Simulation summary

Mo on Zn's site in MgZnO2 in Pmc21 (an ordered alloy) was studied in DFT-r2SCAN, where its Bader charge of the Mo atom (defect charge +4) equals 2.82 e, its Bader charge of the Mo atom (defect charge +3) equals 2.52 e and its Bader charge of the Mo atom (defect charge +2) equals 2.16 e.